* a 4-layer stack of GaSe in AbbA BccB CbbC AccA stacking, sites lettered from the bottom, anions in capitals: LDA (remark: not checked against measurements) valence band maximum relative to the vacuum above -5.320 eV, conduction band minimum relative to the vacuum above -4.119 eV
* shorted metal-ferroelectric-metal structure of Pca2_1 Hf0.5Zr0.5O2(001) with W(110) as top and bottom electrodes, 8 cation planes thick, ordered alloy, bcc W strained to fit the film, abrupt single-domain model, polarization counted from cubic fluorite, with Mo in place of all the outermost cations and 1 O added for each outermost cation at its top interface, polarized toward the top interface: TASK on r²SCAN+rVV10 geometries (remark: not checked against measurements) out-of-plane electric field in the film (negative if it opposes the polarization) 4.3 MV/cm